| compound | space group | case | method | remark | surface energy per unit area [J/m2] | measured |
|---|---|---|---|---|---|---|
| FeMoSi$_2$(100) | P2$_1$ | 13.9 Å film | DFT (PBE) | doubtful: it includes the strain energy of another functional's geometry | 2.66 | - |
| α-lithium gallium oxide(11$\bar{2}$0) | - | 4.3 Å film | DFT (PBE) | doubtful: it includes the strain energy of another functional's geometry | 1.56 | - |
| HgZn$_4$Se$_4$Te(100) | Imm2 | 8.4 Å film | AM05 | doubtful: it includes the strain energy of another functional's geometry | 0.30 | - |
| baddeleyite (zirconium oxide) | - | (010) slab, 7.8 Å film | DFT (PBE) | doubtful: it includes the strain energy of another functional's geometry | 2.27 | ZrO2 (monoclinic, P21/c): mean surface energy 3.4 J/m² (surface enthalpy, anhydrous surface, averaged over facets, calorimetry on nanoparticles) |
| fcc palladium(110) | - | 4.2 Å film | DFT (PBE) | - | 1.61 | Pd (fcc, Fm-3m): mean surface energy 2.1 J/m² |
| TiO$_2$ (titania) | P6$_2$22 | (10$\bar{1}$1) slab, 7.8 Å film | DFT (PBE) | doubtful: it includes the strain energy of another functional's geometry | 0.32 | TiO2 (rutile, P42/mnm): mean surface energy 2.2 J/m² (anhydrous surface) |
| MnP | Pnma | (100) surface, 7.7 Å film | SevenNet-l3i5 (machine-learned potential) | - | 2.34 | - |
| scheelite-type lead(II) tungstate(001) | - | 11.9 Å film | MS2 | doubtful: it includes the strain energy of another functional's geometry | 0.32 | - |
| HfNbC2 | R-3m | (10-10) surface, 4.6 Å film | DFT (PBEsol) | - | 4.13 | - |
| Cs2CuNbSe4 | Fddd | (100) surface, 7.2 Å film | DFT (PBE) | doubtful: it includes the strain energy of another functional's geometry | 0.76 | - |
| In$_2$Al$_2$N$_3$As(010) | Cm | 7.0 Å film | DFT (PBEsol) | - | 0.89 | - |
| ferroelectric sodium nitrite(100) | - | 7.1 Å film | SevenNet-0 (machine-learned potential) | - | 0.23 | - |
| hexagonal close-packed ruthenium metal(10$\bar{1}$0) | - | 11.6 Å film | PET-OMat-S (machine-learned potential) | - | 2.83 | - |
| HfPtGe$_2$(100) | Pmn2$_1$ | 3.8 Å film | SevenNet-l3i5 (machine-learned potential) | - | 1.12 | - |
| wurtzite cadmium(II) oxide(11$\bar{2}$0) | - | 7.3 Å film | CHGNet 0.3.0 (machine-learned potential) | - | 0.57 | CdO (Fm-3m): mean surface energy 0.5 J/m² (rough surface enthalpy from heat of dissolution of powder, heat of solution calorimetry) |
| Ni$_2$GaSb(100) | Pmn2$_1$ | 3.7 Å film | DFT (PBE) | doubtful: it includes the strain energy of another functional's geometry | 0.91 | - |